Calculated properties

According to r²SCAN, a (011)-oriented CaLaCu$_{4}$ surface [Imm2, #44] has a γ$_{surf}$ of 0.8 J m⁻².
According to r²SCAN, a (201)-oriented Zr$_{8}$Ni$_{9}$Si$_{7}$ surface [Cm, #8] (no spin) has a γ$_{surf}$ of 2.0 J m⁻².
According to r2SCAN+rVV10, a (0001)-oriented CsAgPt$_{3}$Se$_{4}$ surface [P6/mmm, #191] (remark: may be polar) has a γ$_{surf}$ of 0.4 J m⁻².
At the r²SCAN level, the (010) surface of HfTi2N3 [Cmmm] shows a γ$_{surf}$ of 1.3 J m⁻².
At the r²SCAN level, a (001)-oriented W$_{4}$B$_{3}$ surface [C2/m, #12] shows a γ$_{surf}$ of 2.9 J m⁻².
According to r²SCAN, the (211) surface of Ni5AlSi [P4/mmm] has a γ$_{surf}$ of 2.3 J m⁻².
At the r²SCAN level, a (210)-oriented Ni$_{3}$V$_{2}$O$_{8}$ surface [P4$_{3}$32, #212] shows a γ$_{surf}$ of 1.2 J m⁻².
At the r²SCAN level, a (100)-oriented half-Heusler SmPtSb surface (remark: may be polar) shows a γ$_{surf}$ of 1.2 J m⁻².
According to r²SCAN, a (10$\bar{1}$1)-oriented Ca$_{5}$Pt$_{3}$ surface [P6$_{3}$/mcm, #193] has a γ$_{surf}$ of 0.8 J m⁻².
At the r²SCAN level, a (110)-oriented Mg$_{3}$BeGa$_{8}$Te$_{16}$ surface [P$\bar{4}$, #81] shows a γ$_{surf}$ of 0.4 J m⁻².
At the r²SCAN level, a (111)-oriented V$_{3}$Co$_{4}$Be$_{7}$Si surface [Fm$\bar{3}$m, #225] shows a γ$_{surf}$ of 3.0 J m⁻².
According to r2SCAN+rVV10, a (111)-oriented BaLa$_{2}$Te$_{4}$ surface [I$\bar{4}$2d, #122] has a γ$_{surf}$ of 0.7 J m⁻².
At the r²SCAN level, a (110)-oriented ZrTiZn$_{4}$ surface [F$\bar{4}$3m, #216] shows a γ$_{surf}$ of 1.8 J m⁻².
According to r²SCAN, a (11$\bar{2}$0)-oriented Zr$_{9}$O$_{2}$N$_{4}$ surface [P$\bar{3}$c1, #165] has a γ$_{surf}$ of 2.4 J m⁻².
According to r2SCAN+U, a (101)-oriented perovskite Mn$_{2}$FeSbO$_{6}$ surface has a γ$_{surf}$ of 1.1 J m⁻².
At the r²SCAN level, a (101)-oriented W$_{4}$Ni$_{2}$Rh$_{3}$Ir$_{7}$ surface [Pm, #6] (no spin) shows a γ$_{surf}$ of 3.2 J m⁻².